Simulation summary

| Compound | Symmetry | System | Functional | Result |
|---|---|---|---|---|
| CuLi2O8W2 | P-1, triclinic | (101) slab, outermost layer O, subsurface Li | r²SCAN | outward displacement of the outermost O atoms relative to the slab centre -0.06 angstrom |
| Ba3MgO9Ru2 | P63/mmc, hexagonal | (10-10) slab, outermost layer Ba2O2 (out of Ba2Ru2O2), subsurface 2 O, 2 Ru (out of Ba2Ru2O2) and 4 O | r²SCAN | outward displacement of the outermost O atoms relative to the slab centre -0.02 angstrom; outward displacement of the outermost Ba atoms relative to the slab centre -0.23 angstrom |
| BiZr | Cmcm, orthorhombic | (010) slab, outermost layer Bi, subsurface 2 Bi | r²SCAN | outward displacement of the outermost Bi atoms relative to the slab centre 0.07 angstrom |
| C22H24CuN4O4 | P-1, triclinic | (111) slab, outermost layer half a layer of H, subsurface half a layer of H and H | r2SCAN+rVV10 | outward displacement of the outermost H atoms relative to the slab centre 0.10 angstrom |
| SnS2 | Fd-3m | (100) surface, ending in SnS2 over SnS2 | r²SCAN | outward displacement of the outermost Sn atoms relative to the slab centre -0.21 angstrom |
| cobalt monogermanide | Pnma, orthorhombic | (001) slab, outermost layer Ge, subsurface Co | r²SCAN | outward displacement of the outermost Ge atoms relative to the slab centre -0.10 angstrom |
| Ir2NbSb2Sc | Pmn21, orthorhombic | (100) slab, outermost layer Ir2NbSb2Sc, subsurface Ir2NbSb2Sc | r²SCAN | outward displacement of the outermost Sc atoms relative to the slab centre -0.02 angstrom; outward displacement of the outermost Nb atoms relative to the slab centre -0.17 angstrom; outward displacement of the outermost Ir atoms relative to the slab centre -0.19 angstrom; outward displacement of the outermost Sb atoms relative to the slab centre 0.17 angstrom |
| CaCo2Si2 | I4/mmm, tetragonal | (103) slab, outermost layer Co, subsurface Si | r²SCAN | outward displacement of the outermost Co atoms relative to the slab centre -0.24 angstrom |